Calculated properties

wurtzite gallium nitride in P63mc, no. 186, complex formed by B at the Ga position and a N vacancy, charge +1, C3v symmetry, local vibrational mode: the 3rd highest of 5, mostly of atoms other than the defect's B, 2-fold degenerate, in a phonon gap / DFT (r2SCAN) / share of the mode's kinetic energy (on an N 1.53 Å from the defect's B, the highest in share of 3 such): 0.28 / share of the mode's kinetic energy (on an N 1.53 Å from the defect's B, the 2nd highest in share of 3 such): 0.28 / share of the mode's kinetic energy (on an N 1.53 Å from the defect's B, the 3rd highest in share of 3 such): 0.27
ZnTe (zinc telluride) in F-43m, no. 216, complex formed by Cl at the Te position and a Zn vacancy, charge -1, C3v symmetry, local vibrational mode: the only one, mostly of atoms other than the defect's Cl, in a phonon gap / DFT (r2SCAN) / share of the mode's kinetic energy (on a Zn 2.56 Å from the defect's Cl, the higher in share of 2 such): 0.12 / share of the mode's kinetic energy (on a Zn 2.56 Å from the defect's Cl, the lower in share of 2 such): 0.12 / share of the mode's kinetic energy (on a Zn 2.57 Å from the defect's Cl): 0.12 / share of the mode's kinetic energy (on the defect's Cl): 0.09
diamond-cubic germanium in Fd-3m, no. 227, complex formed by a substitutional S atom and H at an interstitial site, at the measured lattice, charge +1, C3v symmetry, local vibrational mode: the 3rd highest of 3, 2-fold degenerate / DFT (r2SCAN) (remark: the cell may be too small) / share of the mode's kinetic energy (on the defect's S): 0.53 / share of the mode's kinetic energy (on a Ge 2.39 Å from the defect's S, the highest in share of 3 such): 0.08 / share of the mode's kinetic energy (on a Ge 2.39 Å from the defect's S, the 2nd highest in share of 3 such): 0.08 / share of the mode's kinetic energy (on a Ge 2.39 Å from the defect's S, the 3rd highest in share of 3 such): 0.08
zincblende gallium arsenide in F-43m, no. 216, complex formed by N at the As position and an As vacancy, charge +1, C1 symmetry, local vibrational mode: the 3rd highest of 3 / DFT (r2SCAN) (remark: the cell may be too small) / share of the mode's kinetic energy (on the defect's N): 0.94 / angle of the motion from a ⟨111⟩ direction (for the defect's N): 2 degrees